Calculations on Al2SnO5 (Cmcm, no. 63) with r2SCANh yield an ε_inf of 3.14, a wavenumber of the lowest optical phonon at the Γ point of 123 cm-1 and a highest zone-centre vibrational frequency including the LO shift of 933 cm-1.

Calculations on CaY2O4 (Fd-3m, no. 227) with PBE0 yield a magnetic moment per atom of 0.00 μ_B/atom.

Calculations on Pt2Cu3 (R-3m, no. 166) with DFT-r2SCAN yield a density of 14.56 g cm⁻³, a decomposition energy ΔE_d (compound minus competing phases) of 34 meV atom⁻¹, a cohesive energy (E_coh) of 4.74 eV/atom and a DOS at the Fermi level of 0.36 per eV per atom.

With Eliashberg theory (on r2SCAN's linear response, with PBEsol's spin-orbit correction), we obtain for YIrSi (Pnma, no. 62) a r2SCAN electronic specific heat coefficient γ, including any spin-orbit correction of 3.11 mJ/(mol K²), an anisotropic Migdal–Eliashberg critical temperature T_c (r²SCAN, SOC-corrected where applicable) of 0.1 K, a λ of 0.35, a superconducting critical temperature T_c from the isotropic Eliashberg equations of 0.0 K, a λ⟨ω²⟩ (r2SCAN, with any SOC correction) of 166 meV² and an ω_log (r2SCAN, with any SOC correction) of 16.2 meV. Experiment gives it a superconducting temperature of 2.7 K.

With Boltzmann equation in r2SCAN+U, with Ge's mass set to 300, we obtain for spinel nickel germanate (temperature: 300, grain: 50, mass of: Ge, mass: 300.0) (remark: without scattering by spins) an average lattice thermal conductivity at room temperature (BTE, r2SCAN+U) with the atomic mass of one element changed of 30.73 W/(m K), a lattice thermal conductivity along the most conductive direction at room temperature from the Boltzmann transport equation (r2SCAN+U, atomic mass of one element changed) of 30.73 W/(m K), a κ_lat along the lowest-conductivity axis (T = 300 K, BTE, r²SCAN+U, mass of one atomic species changed) of 30.73 W/(m K), a max/min anisotropy of κ_lat at room temperature from the r2SCAN+U phonon BTE with mass substitution on one element of 1.00, an average isotopically pure lattice thermal conductivity at room temperature (BTE, r2SCAN+U, atomic mass of one element modified) of 33.84 W/(m K) and a κ_lat(300 K) along the a axis from the BTE with r2SCAN+U force constants and mass substitution on one element of 30.73 W/(m K).

With G0W0@r2SCAN, we obtain for Ca3Au2Bi2 (Immm, no. 71) (start: r²SCAN) an excited-electron lifetime at 2 eV from one-shot GW of 6.2 fs, a G0W0 electron inelastic mean free path at 2 eV of 2.5 nm, a G0W0 quasiparticle lifetime of holes 2 eV below the Fermi level of 2.8 fs, an inelastic scattering length of holes at 2 eV in the G0W0 approximation of 1.07 nm and a G0W0 electron inelastic mean free path at 5 eV of 0.6 nm.

Calculations on BaSrZnP2 (Cmc21) with r2SCAN+rVV10 yield a density of 4.41 g cm⁻³, a decomposition energy ΔE_d (compound minus competing phases) of -5 meV atom⁻¹ and a cohesive energy (E_coh) of 3.71 eV/atom.

With DFT-r2SCAN, we obtain for Mn7F16 (C2/m, no. 12) (temperature: 300) a four-phonon scattering fraction for heat-carrying modes at room temperature from the Boltzmann transport equation with r2SCAN of 12.4 % and a phonon mean free path at 50% cumulative lattice thermal conductivity at room temperature (BTE, r2SCAN) of 13.8 nm.

With evGW0 from r2SCAN, we obtain for Ba2CdAs2 (Cmc21, no. 36) a lowest direct quasiparticle bandgap at the evGW₀ level of 1.18 eV.

Calculations on GdCrF6 (R-3, no. 148) with r2SCAN+U yield a magnetic moment per atom of 0.50 μ_B/atom.

Calculations on Ho3Pt4 (R-3, no. 148) with r2SCAN with the coupling to phonons yield a linear specific heat coefficient at the r2SCAN level of 7.10 mJ/(mol K²).

Calculations on GeAs4Te7 (P-3m1, no. 164) with r2SCAN with spin-orbit coupling yield a signed inversion gap at the r2SCAN level (positive if normal, negative if inverted) of 0.29 eV.

Calculations on CaMgO2 (calcium magnesium oxide) (R-3m, no. 166) (temperature: 300, mass of: Mg, mass: 50.9) with Boltzmann equation in r2SCAN+U, with Mg's mass set to 50.9 yield an interband tunnelling share of the lattice thermal conductivity at room temperature (Boltzmann equation, r²SCAN+U, modified mass for one element) of 2.67 %, a 4ph share of the total scattering rate of heat-carrying phonons at room temperature (r2SCAN+U phonon BTE, mass substitution on one element) of 7.9 %, a Λ_50 at room temperature (phonon BTE, r2SCAN+U, mass of one element changed) of 19.8 nm, a κ_lat(300 K) along the a axis from the BTE with r2SCAN+U force constants and mass substitution on one element of 10.73 W/(m K), a lattice thermal conductivity along the b axis at room temperature (BTE, r2SCAN+U) with the atomic mass of one element modified of 10.73 W/(m K) and a c-axis lattice thermal conductivity at room temperature from the Boltzmann transport equation in r2SCAN+U with the atomic mass of one element modified of 10.18 W/(m K).

With DFT-r2SCAN, we obtain for Ni3Pb2S2 (R-3m) a r.m.s. velocity on the Fermi surface of 2.33 10⁵ m/s, a Drude plasma frequency for E ∥ a of 2.09 eV, a Drude plasma frequency for E ∥ b of 2.09 eV and an ω_p (E ∥ c) of 1.91 eV.

With DFT-r2SCAN, we obtain for a (311)-oriented surface of Mg2Pd2Ga (C2/c, no. 15) a work function Φ of 4.04 eV.

With DFT-r2SCAN, we obtain for Sr3MoO6 (Cmc21, no. 36) a maximum electromechanical coupling coefficient k_t² of 4.1 %, a maximum longitudinal piezoelectric strain coefficient of 7.4 pC/N, a maximum longitudinal piezoelectric stress coefficient of 0.58 C/m2, a maximum longitudinal piezoelectric voltage coefficient of 81.4 mV m/N, a hydrostatic piezoelectric coefficient d_h of 5.1 pC/N and a highest piezoelectric charge constant in shear of 13.9 pC/N.